DFT results

Compound  Symmetry  Theory  Remark  Result
InGaAl2P4  I-4  PBEsol  -  volume 21 Å³ per atom
Zn5S4Te  R3m  HSE06  -  volume 22 Å³ per atom
GaAl2BN4  I-42m  PBEsol+D3(BJ)  -  volume 9 Å³ per atom
HgMn3Se3Te  P3m1  M06-SX  not the ground state  largest spin moment on one atom 4.594 μB